| formula | symmetry | system | functional | remark | semilocal EA [eV] | semi-local DFT ionization potential (IP) [eV] |
|---|---|---|---|---|---|---|
| Y2MoTe3O12 | Pnma | (100) surface | r²SCAN+rVV10 | - | 3.57 | 6.85 |
| Cu2Ga2TeS3 | C2 | (20-1) surface | r²SCAN+rVV10 | - | 4.20 | 5.20 |
| GeO₄Ti(100) slab | Cmmm | - | r2SCAN meta-GGA | - | 6.08 | 7.79 |
| Bi₃O₂S₃(001) slab | I4/mmm | - | r²SCAN+rVV10 | - | 4.20 | 4.75 |
| Y3GaO6 | Cmc21 | (110) surface | r²SCAN+rVV10 | - | 1.23 | 5.61 |
| ordered Sc₀.₂₅Al₀.₇₅N(101̄) slab | Cm | - | r²SCAN+rVV10 | from the mean of two faces 1.8 eV apart | 1.26 | 5.49 |
| BiK₃O₃(100) slab | I4̄3m | - | r²SCAN+rVV10 | - | 0.52 | 3.79 |
| TaSb3O8 | Pc | (010) surface | r²SCAN+rVV10 | about 0.9 eV less on a face of like energy; a learned potential puts a cut that couldn't be used 0.23 J/m² lower | 4.36 | 7.13 |
| Ca₂Ga₂O₅(010) slab | Ima2 | - | r²SCAN+rVV10 | about 1.1 eV less on a face of like energy | 3.56 | 6.56 |
| Nd2Pt2O7 | Fd-3m | (110) surface | r²SCAN+rVV10 | a learned potential puts a cut that couldn't be used 0.15 J/m² lower; 4f levels left out | 3.57 | 4.96 |
| BaO₂Pb(001) slab | C2/c | - | r²SCAN+rVV10 | - | 1.31 | 3.32 |
| CaCrO₄Pr(010) slab | Cmc2₁ | - | r²SCAN+rVV10 | 4f levels left out | 0.49 | 2.91 |